First-principles data

C3 Cr4 [Pm3̄m, #221], (100) surface plane, slab: large by learned potential, on a structure that it relaxed and DFT didn't => adsorption energy of N by a learned potential, on a structure that it relaxed and DFT didn't -2.26 eV, adsorption energy of O by a learned potential, on a structure that it relaxed and DFT didn't -1.04 eV, adsorption energy of N less that of O by a learned potential, on a structure that it relaxed and DFT didn't -1.22 eV
OsIr [P4/nmm], (102) surface, slab: large by learned potential, on a structure that it relaxed and DFT didn't => adsorption energy of N by a learned potential, on a structure that it relaxed and DFT didn't -0.85 eV, adsorption energy of O by a learned potential, on a structure that it relaxed and DFT didn't -0.02 eV, adsorption energy of N less that of O by a learned potential, on a structure that it relaxed and DFT didn't -0.83 eV
Mo2Ni3Si [P63/mmc], (0001) surface by learned potential, on a structure that it relaxed and DFT didn't => adsorption energy of N by a learned potential, on a structure that it relaxed and DFT didn't -0.88 eV, adsorption energy of O by a learned potential, on a structure that it relaxed and DFT didn't -0.82 eV, adsorption energy of N less that of O by a learned potential, on a structure that it relaxed and DFT didn't -0.06 eV